amorphous indium zinc oxide with an atomic In:Zn ratio of 1:2, Zn atom (bonded to 4 O; 3.42 Å from the defect) at an O vacancy (charge +2; the missing O was bonded to 4 Zn; nearest metals Zn at 2.0 Å, Zn at 2.4 Å, Zn at 2.8 Å, Zn at 2.8 Å and Zn at 3.1 Å) by r²SCAN (remark: not checked against measurements; a learned potential made the glass; includes a lasting rearrangement of the glass; without the cell's charged background, about 0.2 eV higher per unit of positive charge; with the core hole its sign may differ) → initial-state Zn 1s core-level binding energy shift relative to the Zn average in the defect-free film 0.03 eV, Zn 1s binding energy shift without final-state effects, relative to the same atom in the absence of the defect 0.01 eV
amorphous indium zinc oxide with an atomic In:Zn ratio of 2:1, Zn atom (bonded to 4 O; 3.62 Å from the defect) at interstitial H (charge +1; as a hydroxyl; nearest metals In at 2.6 Å, In at 2.7 Å, In at 3.0 Å, In at 3.1 Å and In at 3.1 Å) by r²SCAN (remark: not checked against measurements; a learned potential made the glass; includes a lasting rearrangement of the glass; without the cell's charged background, about 0.2 eV higher per unit of positive charge; with the core hole its sign may differ) → initial-state Zn 1s core-level binding energy shift relative to the Zn average in the defect-free film 0.25 eV, Zn 1s binding energy shift without final-state effects, relative to the same atom in the absence of the defect -0.28 eV
amorphous In-Ga-Zn oxide (In:Ga:Zn = 1:1:4), Zn atom (neighbours O at 1.92, 1.93, 1.99 and 2.11 Å; nearest metal Zn at 2.91 Å; 2.34 Å from the defect) at interstitial H (charge +1; as a hydroxyl; nearest metals Zn at 2.3 Å, Ga at 2.6 Å, Ga at 2.7 Å, In at 2.9 Å and Zn at 2.9 Å) by r²SCAN (remark: not checked against measurements; a learned potential made the glass; without the cell's charged background, about 0.2 eV higher per unit of positive charge; with the core hole its sign may differ) → initial-state Zn 1s core-level binding energy shift relative to the Zn average in the defect-free film -0.06 eV, Zn 1s binding energy shift without final-state effects, relative to the same atom in the absence of the defect 0.34 eV
amorphous indium zinc oxide with an atomic In:Zn ratio of 1:5, Zn atom (bonded to 4 O; 3.99 Å from the defect) at an O vacancy holding one H (charge +1; as H on metal; the missing O was bonded to 4 Zn; nearest metals Zn at 1.9 Å, Zn at 2.0 Å, Zn at 2.1 Å, Zn at 3.1 Å and Zn at 3.1 Å) by r²SCAN (remark: not checked against measurements; a learned potential made the glass; without the cell's charged background, about 0.2 eV higher per unit of positive charge; with the core hole its sign may differ) → initial-state Zn 1s core-level binding energy shift relative to the Zn average in the defect-free film 0.32 eV, Zn 1s binding energy shift without final-state effects, relative to the same atom in the absence of the defect -0.05 eV
amorphous mixed oxide of indium, gallium and zinc in the atomic proportions 1:1:2, Zn atom (bonded to 4 O; 1.97 Å from the defect) at an O vacancy (charge 0; the missing O was bonded to 1 In and 2 Zn; nearest metals Zn at 1.9 Å, Zn at 2.0 Å, Ga at 2.7 Å, In at 2.7 Å and Zn at 3.5 Å) by r²SCAN (remark: not checked against measurements; a learned potential made the glass; with the core hole its sign may differ) → initial-state Zn 1s core-level binding energy shift relative to the Zn average in the defect-free film 0.25 eV, Zn 1s binding energy shift without final-state effects, relative to the same atom in the absence of the defect 0.18 eV
amorphous In-Ga-Zn oxide (In:Ga:Zn = 2:1:2), Zn atom (bonded to 4 O; 2.53 Å from the defect) at interstitial H (charge +1; as a hydroxyl; nearest metals Zn at 2.5 Å, In at 2.6 Å, In at 2.7 Å, Zn at 2.9 Å and In at 3.1 Å) by r²SCAN (remark: not checked against measurements; a learned potential made the glass; without the cell's charged background, about 0.2 eV higher per unit of positive charge; with the core hole its sign may differ) → initial-state Zn 1s core-level binding energy shift relative to the Zn average in the defect-free film -0.22 eV, Zn 1s binding energy shift without final-state effects, relative to the same atom in the absence of the defect 0.05 eV
amorphous gallium zinc oxide with an atomic Ga:Zn ratio of 1:2, Zn atom (bonded to 5 O; to 4 O without the defect; 2.38 Å from the defect) at interstitial H (charge -1; as a hydroxyl; nearest metals Zn at 2.2 Å, Zn at 2.4 Å, Zn at 2.4 Å, Zn at 2.4 Å and Zn at 2.7 Å) by r²SCAN (remark: not checked against measurements; a learned potential made the glass; metals trap two of the electrons, and in HSE06 such forms are almost never as stable as charge +1; includes a lasting rearrangement of the glass; without the cell's charged background, about 0.2 eV higher per unit of positive charge; with the core hole its sign may differ) → initial-state Zn 1s core-level binding energy shift relative to the Zn average in the defect-free film -0.14 eV, Zn 1s binding energy shift without final-state effects, relative to the same atom in the absence of the defect -0.10 eV
amorphous mixed oxide of indium, gallium and zinc in the atomic proportions 2:1:3, Zn atom (bonded to 4 O; 3.91 Å from the defect) at interstitial H (charge -1; as H on metal; nearest metals Zn at 1.6 Å, In at 1.9 Å, Zn at 2.4 Å, Zn at 2.5 Å and Ga at 2.9 Å) by r²SCAN (remark: not checked against measurements; a learned potential made the glass; usually not the lowest form at this charge; without the cell's charged background, about 0.2 eV higher per unit of positive charge; with the core hole its sign may differ) → initial-state Zn 1s core-level binding energy shift relative to the Zn average in the defect-free film 0.37 eV, Zn 1s binding energy shift without final-state effects, relative to the same atom in the absence of the defect 0.11 eV
amorphous mixed oxide of indium, gallium and zinc in the atomic proportions 1:3:6, Zn atom (with a share of the trapped electrons; neighbours O at 1.99, 2.03 and 2.15 Å; nearest metal Zn at 2.41 Å; 2.61 Å from the defect) at interstitial H (charge -1; as a hydroxyl; nearest metals Zn at 2.6 Å, Zn at 2.6 Å, Zn at 2.6 Å, Ga at 2.6 Å and Zn at 2.8 Å) by r²SCAN (remark: not checked against measurements; a learned potential made the glass; it may ionize in a larger cell; metals trap two of the electrons, and in HSE06 such forms are almost never as stable as charge +1; includes a lasting rearrangement of the glass; without the cell's charged background, about 0.2 eV higher per unit of positive charge; with the core hole its sign may differ) → initial-state Zn 1s core-level binding energy shift relative to the Zn average in the defect-free film 0.81 eV, Zn 1s binding energy shift without final-state effects, relative to the same atom in the absence of the defect 0.68 eV
amorphous Ga-Zn oxide (Ga:Zn = 1:5), Zn atom (neighbours O at 1.94, 1.96 and 2.02 Å; H at 1.73 Å; nearest metal Zn at 2.89 Å; 1.73 Å from the defect) at an O vacancy holding two H (charge +2; as one H on metal and a hydroxyl; the missing O was bonded to 4 Zn; nearest metals Zn at 1.9 Å, Zn at 2.0 Å, Zn at 2.4 Å, Zn at 2.7 Å and Zn at 3.5 Å) by r²SCAN (remark: not checked against measurements; a learned potential made the glass; without the cell's charged background, about 0.2 eV higher per unit of positive charge; with the core hole its sign may differ) → initial-state Zn 1s core-level binding energy shift relative to the Zn average in the defect-free film 0.66 eV, Zn 1s binding energy shift without final-state effects, relative to the same atom in the absence of the defect 0.90 eV
amorphous In-Ga-Zn oxide (In:Ga:Zn = 1:4:1), Zn atom (bonded to 5 O; to 4 O without the defect; 2.83 Å from the defect) at interstitial H (charge +1; as a hydroxyl; nearest metals Ga at 2.4 Å, Ga at 2.6 Å, In at 2.6 Å, Zn at 2.8 Å and In at 3.3 Å) by r²SCAN (remark: not checked against measurements; a learned potential made the glass; includes a lasting rearrangement of the glass; without the cell's charged background, about 0.2 eV higher per unit of positive charge; with the core hole its sign may differ) → initial-state Zn 1s core-level binding energy shift relative to the Zn average in the defect-free film -0.28 eV, Zn 1s binding energy shift without final-state effects, relative to the same atom in the absence of the defect 0.23 eV
amorphous gallium zinc oxide with an atomic Ga:Zn ratio of 1:1, Zn atom (bonded to 4 O; 3.88 Å from the defect) at interstitial H (charge -1; as H on metal; nearest metals Zn at 1.7 Å, Zn at 1.7 Å, Zn at 2.8 Å, Zn at 3.1 Å and Ga at 3.2 Å) by r²SCAN (remark: not checked against measurements; a learned potential made the glass; usually not the lowest form at this charge; without the cell's charged background, about 0.2 eV higher per unit of positive charge; with the core hole its sign may differ) → initial-state Zn 1s core-level binding energy shift relative to the Zn average in the defect-free film 0.34 eV, Zn 1s binding energy shift without final-state effects, relative to the same atom in the absence of the defect 0.02 eV
amorphous InGaZnO4 (a-InGaZnO4), Zn atom (bonded to 4 O; 3.95 Å from the defect) at an O vacancy holding one H (charge -1; as H on metal; the missing O was bonded to 2 Ga and 1 Zn; nearest metals Ga at 1.4 Å, Zn at 1.9 Å, Ga at 2.3 Å, Ga at 3.0 Å and Zn at 3.4 Å) by r²SCAN (remark: not checked against measurements; a learned potential made the glass; it may ionize in a larger cell; metals trap two of the electrons, and in HSE06 such forms are almost never as stable as charge +1; without the cell's charged background, about 0.2 eV higher per unit of positive charge; with the core hole its sign may differ) → initial-state Zn 1s core-level binding energy shift relative to the Zn average in the defect-free film -0.13 eV, Zn 1s binding energy shift without final-state effects, relative to the same atom in the absence of the defect -0.25 eV
amorphous indium zinc oxide with an atomic In:Zn ratio of 1:1, Zn atom (bonded to 5 O; 3.93 Å from the defect) at interstitial H (charge -1; as H on metal; nearest metals Zn at 1.6 Å, In at 2.0 Å, Zn at 2.4 Å, Zn at 2.7 Å and Zn at 3.1 Å) by r²SCAN (remark: not checked against measurements; a learned potential made the glass; usually not the lowest form at this charge; includes a lasting rearrangement of the glass; without the cell's charged background, about 0.2 eV higher per unit of positive charge; with the core hole its sign may differ) → initial-state Zn 1s core-level binding energy shift relative to the Zn average in the defect-free film -0.22 eV, Zn 1s binding energy shift without final-state effects, relative to the same atom in the absence of the defect 0.14 eV
amorphous mixed oxide of indium, gallium and zinc in the atomic proportions 1:3:2, Zn atom (bonded to 4 O; 3.72 Å from the defect) at interstitial H (charge -1; as H on metal; nearest metals Ga at 1.8 Å, In at 1.9 Å, Ga at 3.1 Å, Ga at 3.3 Å and Ga at 3.3 Å) by r²SCAN (remark: not checked against measurements; a learned potential made the glass; usually not the lowest form at this charge; includes a lasting rearrangement of the glass; without the cell's charged background, about 0.2 eV higher per unit of positive charge; with the core hole its sign may differ) → initial-state Zn 1s core-level binding energy shift relative to the Zn average in the defect-free film -0.04 eV, Zn 1s binding energy shift without final-state effects, relative to the same atom in the absence of the defect 0.04 eV
amorphous mixed oxide of indium, gallium and zinc in the atomic proportions 2:3:1, Zn atom (bonded to 5 O; 3.92 Å from the defect) at an O vacancy (charge 0; the missing O was bonded to 1 In and 2 Ga; nearest metals Ga at 1.5 Å, In at 1.9 Å, Ga at 2.4 Å, Ga at 3.3 Å and Ga at 3.7 Å) by r²SCAN (remark: not checked against measurements; a learned potential made the glass; with the core hole its sign may differ) → initial-state Zn 1s core-level binding energy shift relative to the Zn average in the defect-free film -0.23 eV, Zn 1s binding energy shift without final-state effects, relative to the same atom in the absence of the defect -0.06 eV